First-principles data

According to r2SCAN shifted to the HSE06 gap, wurtzite-derived Mg2SbN3 (No. 36) has a RI (long-wavelength limit) of 2.19, a high-frequency dielectric constant of 4.81, a refractive index at a wavelength of 589 nm of 2.30, a long-wavelength birefringence of 0.047, a Δn at 589 nm of 0.075 and a direct-transition absorption onset at α = 1 × 10⁴ cm⁻¹ of 2.75 eV. At the r2SCAN+rVV10 shifted to the HSE06 gap level, SrPmAgTe3 (No. 11) shows a RI (long-wavelength limit) of 2.81, a high-frequency dielectric constant of 7.88, a refractive index at a wavelength of 589 nm of 3.26, a long-wavelength birefringence of 0.051, a Δn at 589 nm of 0.197 and a direct-transition absorption onset at α = 1 × 10⁴ cm⁻¹ of 1.74 eV. At the r2SCAN shifted to the HSE06 gap level, Na6W6O19(SeO3)2 (No. 5) shows a RI (long-wavelength limit) of 2.03, a high-frequency dielectric constant of 4.12, a refractive index at a wavelength of 589 nm of 2.09, a long-wavelength birefringence of 0.053, a Δn at 589 nm of 0.072 and a constringence of 22. According to r2SCAN+rVV10 shifted to the HSE06 gap, Na3Ca2NpSe6 (No. 12) has a RI (long-wavelength limit) of 2.51, a high-frequency dielectric constant of 6.32, a refractive index at a wavelength of 589 nm of 2.81, a long-wavelength birefringence of 0.154, a Δn at 589 nm of 0.400 and a direct-transition absorption onset at α = 1 × 10⁴ cm⁻¹ of 1.44 eV. At the r2SCAN+rVV10 shifted to the HSE06 gap level, KSrP (No. 62) shows a RI (long-wavelength limit) of 2.37, a high-frequency dielectric constant of 5.64, a refractive index at a wavelength of 589 nm of 2.67, a long-wavelength birefringence of 0.047, a Δn at 589 nm of 0.112 and a direct-transition absorption onset at α = 1 × 10⁴ cm⁻¹ of 2.53 eV. At the r2SCAN+U shifted to the HSE06 gap level, CsCeNb2O7 (P4/mmm) shows a RI (long-wavelength limit) of 2.02, a high-frequency dielectric constant of 4.09, a refractive index at a wavelength of 589 nm of 2.12, a long-wavelength birefringence of 0.049, a Δn at 589 nm of 0.119 and a direct-transition absorption onset at α = 1 × 10⁴ cm⁻¹ of 2.31 eV. At the r2SCAN+rVV10 shifted to the HSE06 gap level, RbDyMgTe3 (No. 63) shows a RI (long-wavelength limit) of 2.44, a high-frequency dielectric constant of 5.95, a refractive index at a wavelength of 589 nm of 2.69, a long-wavelength birefringence of 0.137, a Δn at 589 nm of 0.267 and a direct-transition absorption onset at α = 1 × 10⁴ cm⁻¹ of 2.49 eV. At the r2SCAN+rVV10 shifted to the HSE06 gap level, C16H13BrFN3O2S (No. 2) shows a RI (long-wavelength limit) of 1.88, a high-frequency dielectric constant of 3.53, a refractive index at a wavelength of 589 nm of 2.03, a long-wavelength birefringence of 0.643, a Δn at 589 nm of 0.924 and a direct-transition absorption onset at α = 1 × 10⁴ cm⁻¹ of 2.99 eV.